The C(i)-F(i) associate in Si-I (ground-state configuration in each charge state) was studied in HSE, where its relaxation volume in charge state 0 equals 15.6 Å³, its biaxial strain coefficient of the defect formation energy ((001) plane, tensile positive), lowest value over all orientations, charge state 0 equals -194 meV/%, its biaxial strain coefficient of the defect formation energy ((001) plane, tensile positive), highest value over all orientations, charge state 0 equals 28 meV/%, its dE_f/dε for uniaxial stress ∥ [110] (ε > 0 in tension, q = 0, min. over orientations) equals -115 meV/% and its strain sensitivity of the defect formation energy under [110] uniaxial tensile stress, signed maximum over orientations (q = 0) equals 56 meV/%. Within HSEsol, the point defect Au(Hf) in monoclinic HfO2 in P21/c (ground-state configuration in each charge state) (remark: not checked against measurements) is found to have a ΔV_rel (q = +1, EF = EV) of -0.5 Å³, a relaxation volume for q = +1, EF at the CBM of 1.3 Å³, a rate of change of the formation energy with equibiaxial tensile strain in (001), charge +1, Fermi level at the top of the valence band of 97 meV/% and a dE_f/dε (uniaxial stress ∥ [100], tensile ε > 0, q = +1, EF = E_VBM) of 27 meV/%.